Simulation summary

NbPtS6Sn (space group P3m1) was studied in optPBE-vdW, where its calculated E_g equals 0.0 eV.